unsupported 8-cation-layer (101) slab cleaved from ferroelectric o-Hf$_{0.5}$Zr$_{0.5}$O$_2$ (Pca21), 3 NH$_3$ adsorbed for every 37 Å² of each face, alternately stacked Hf and Zr planes, polar direction parallel to c by r2SCAN+rVV10 (remark: not checked against measurements; includes the effect of the field from its faces' net charge; it may have no barrier to the lower form; only metastable) => surface excess energy per unit area relative to the parent crystal and gaseous NH$_3$ at 0 K, averaged over both sides 0.653 J m-2, relative energy (references: bulk monoclinic P21/c and free NH$_3$, 0 K) 226.2 meV per cation, E − E$_{min}$ (E$_{min}$: lowest energy found for this film) 44 meV per cation
Al/F co-substituted polar orthorhombic Hf$_{0.5}$Zr$_{0.5}$O$_2$, Al at 6.25% of the cation sublattice and F at 3.12% of the anion sublattice, no applied stress, one quasirandom Hf$_{15}$Zr$_{15}$Al$_2$O$_{62}$F$_2$ supercell, single-domain homogeneous reversal, Pbcm-mediated, O crossing from one side of the cation planes to the other by DFT (PBEsol) (remark: the same calculation in r2SCAN+rVV10 missed its lab check; real films switch at far lower fields) => forward intrinsic coercive field (maximum-slope estimate from the switching path) 14.2 MV/cm, E$_c$,int from the path's maximum slope, backward direction 14.2 MV/cm
amorphous In-Ga oxide (In:Ga = 1:5), O atom (bonded to 3 Ga; 3.00 Å from the defect) at an O vacancy holding two H (charge +2; as one H on metal and a hydroxyl; the missing O was bonded to 3 Ga; nearest metals Ga at 1.8 Å, Ga at 2.1 Å, Ga at 2.1 Å, Ga at 3.1 Å and Ga at 3.6 Å) by LAK on r2SCAN geometries (remark: such values missed their lab check; a learned potential made the glass) => C_Q (e²qQ/h) of ¹⁷O 2.35 MHz
wurtzite aluminium nitride (P6$_3$mc), complex formed by substitutional lithium on the aluminum site and substitutional silicon on the aluminum site (Li$_{Al}$–Si$_{Al}$), most stable geometry for each charge state by HSE06 hybrid DFT (remark: not checked against measurements) => E(1-/0) - E$_{VBM}$ 1.35 eV, pressure dependence of the (0/-1) level above E$_V$, d(E$_T$ − E$_V$)/dP -1 meV/GPa, pressure coefficient of E$_C$ − ε(0/-1) 44 meV/GPa
HfSiO4 (I41/amd), Co on Hf's site, in its lowest form at each charge by HSE06 hybrid DFT (remark: the supercell may bias an open shell's anisotropy; not checked against measurements) => strain derivative of the defect formation energy, dE_f/dε, for biaxial tension in the (001) plane, q = -1, E$_F$ at the VBM 143 meV/%, dE_f/dε for uniaxial stress ∥ [100] (ε > 0 in tension, q = -1, E$_F$ = E$_{VBM}$, min. over orientations) 48 meV/%, formation energy change per unit tensile strain under [100] uniaxial stress, highest value over orientations, q = -1, E$_F$ at the valence band maximum 87 meV/%
oxygen vacancy with 2 incorporated hydrogen atoms near the interface of amorphous Al$_2$O$_3$ on amorphous SiO$_2$, 1.7 Å into the a-SiO$_2$ from interface 1 by HSE06 hybrid DFT (remark: one site in one model) => M$_{tot}$ (spin) for charge state 0 0.00 μB
4H-carborundum, substitutional cadmium on the silicon site (Cd$_{Si}$), 4H polytype, charge 0, spin 1, on the hexagonal site of Si, about Cs symmetry, nucleus: Si with 4 C at 1.83 to 1.90 Å, 1.83 Å from the atom with the most spin, mean of 2 alike by r2SCAN on HSE06 geometries (remark: the isotropic part lacks core polarization) => ²⁹Si a$_{iso}$ 10.8 MHz, silicon-29 dipolar hyperfine coupling constant (A∥ − A$_{iso}$)/2 0.20 MHz
hydroxylated monoclinic-phase HfO$_2$(-111) slab with 2.3 on-top OH, 2.3 bridging OH and 2.3 H$_2$O per nm², reaction O-H* + Zr(NMe2)4 → O-Zr(NMe2)3* + HNMe2 (first ligand exchange), 1.31 nm² surface cell by r2SCAN+rVV10 (remark: this method missed its lab check on barriers; a barrierless path may exist; other bonds change too) => forward reaction barrier from the adsorbed state 0.01 eV, TS energy vs. separated reactants -1.64 eV, backward barrier from the adsorbed products 0.23 eV
tantalum disilicide (P6$_2$22), S trapped at a vacancy of Si by r2SCAN+rVV10 on rescaled r2SCAN geometries (remark: not checked against measurements) => base-10 logarithm of the number of vacancies per host atom needed to bind half of the sulfur atoms at 100 °C -85.5, base-10 logarithm of the number of vacancies per host atom needed to bind half of the sulfur atoms at 400 °C -47.4, base-10 logarithm of the number of vacancies per host atom needed to bind half of the sulfur atoms at 800 °C -29.7
Si-doped AlAs (F-43m, 6.25% of Al sites substituted, 1.4×10²¹ cm⁻³), host at its undoped r2SCAN lattice constants, with an ordered array of neutral impurities by r2SCAN meta-GGA (remark: the same calculation in HSE06 missed its lab check) => change in optical m* on switching on spin-orbit coupling for the pristine host in the rigid-band approximation (RBA) at the same n-type carrier density 0.0 %
a shorted capacitor of polar (Pca21) ZrO2 (111) between V(111) electrodes, 6 cation planes thick, bcc V strained to fit the film, abrupt single-domain model, polarization counted from cubic fluorite, at the interface that the polarization points away from by r2SCAN+rVV10 (remark: not checked against measurements; an electrode reconstructed) => O(film)–V(electrode) contacts per unit interface area 15.3 per nm², shortest O(film)–V(electrode) distance 1.92 angstrom, mean separation of film O and electrode V atoms in contact across the interface 2.03 angstrom, Zr(film)–V(electrode) contacts per unit interface area 39.4 per nm², shortest Zr(film)–V(electrode) distance 2.79 angstrom, mean separation of film Zr and electrode V atoms in contact across the interface 3.44 angstrom
non-crystalline In–Ga–Zn oxide with [In]:[Ga]:[Zn] = 2:3:1, O atom (bonded to 2 In and 2 Ga; 2.69 Å from the defect) at interstitial H (charge -1; as H on metal; nearest metals Ga at 1.5 Å, Ga at 2.5 Å, Ga at 2.7 Å, In at 2.9 Å and In at 3.2 Å) by LAK on r2SCAN geometries (remark: such values missed their lab check; a learned potential made the glass; usually not the lowest form at this charge) => C_Q (e²qQ/h) of ¹⁷O 3.50 MHz
zirconium(IV) silicate (I4$_1$/amd), substitutional silver on the silicon site (Ag$_{Si}$), chemical potentials referenced to the elemental phases by rev-vdW-DF2 with HSE06 band edges (remark: not converged with the cell's size; not checked against measurements) => midgap formation energy 10.82 eV, lowest-formation-energy charge state at midgap -2 e
Ge_Si close to the SiO$_2$–Si$_3$N$_4$ interface, at a depth of 0.9 Å in amorphous SiO$_2$ from interface 2, with 1 N and 3 O nearest neighbors by r2SCAN meta-GGA (remark: one site in one model; shallow levels aren't counted) => stable charge state at the a-Si$_3$N$_4$ VBM 0.00 e, thermodynamically stable charge state for E$_F$ at the a-Si$_3$N$_4$ CBM -2 e
hydroxylated α-cristobalite SiO$_2$(101) with 4.9 single silanols per nm², reaction O-WCl4* + AlEt3 → O-WEtCl3* + AlEt2Cl (ligand swap with a co-reactant; following O-H* + WCl5 → O-WCl4* + HCl; the grafted W is bonded to one O and one OH of the surface), 1.63 nm² surface cell by transition-state theory on r2SCAN+rVV10 (remark: not checked against measurements; a lower path may exist; the products lie above the transition state) => log10(k/s⁻¹) from the adsorbed state at 100 °C 9.9, log10(k/s⁻¹) from the adsorbed state at 200 °C 10.4, log10(k/s⁻¹) from the adsorbed state at 300 °C 10.7, log10(k/s⁻¹) from the adsorbed state at 400 °C 10.9
homogeneous gas-phase protolytic reaction between Pt(CH$_2$CHCH$_2$)$_2$ and HBr producing Pt(CH$_2$CHCH$_2$)Br and CH$_3$CHCH$_2$ by transition-state theory with Eckart tunneling on ωB97M-V//ωB97X-D3(BJ) (remark: this method missed its lab check on rates) => log10 of the bimolecular rate constant in cm³/(molecule·s) at 100 °C (high-pressure limit) -21.1, log10 of the bimolecular rate constant in cm³/(molecule·s) at 200 °C (high-pressure limit) -19.4, log10 of the bimolecular rate constant in cm³/(molecule·s) at 300 °C (high-pressure limit) -18.3, log10 of the bimolecular rate constant in cm³/(molecule·s) at 400 °C (high-pressure limit) -17.5